Calculated properties

Compound & Case & Functional & Remark & log10 of the uptake selectivity for W(110) over SiO$_{2}$ (ratio of rates) at 150 °C & log10 of the uptake selectivity for W(110) over SiO$_{2}$ (ratio of rates) at 250 °C & log10 of the uptake selectivity for W(110) over SiO$_{2}$ (ratio of rates) at 350 °C \\
\hline
bare W(110) vs. a-SiO$_{2}$ (4.1 OH/nm²) & initial uptake of tetrakis(dimethylamido)zirconium after the inhibitor aniline (100 Pa; a layer with a one-molecule gap in each cell wherever it stays), precursor pressure of 10 Pa & transition-state theory on optB88-vdW//r2SCAN+rVV10 (no better than guessing on published processes) & r2SCAN+rVV10 missed its lab check on sticking probabilities; first steps on ideal surfaces, not a film's selectivity; one patch of a glass that a learned potential made; the slab has a lower form; this approach missed its lab check on selectivity; uptake on SiO2 may be too high; uptake on W(110) may be too high & 0.0 & 0.0 & 0.0 \\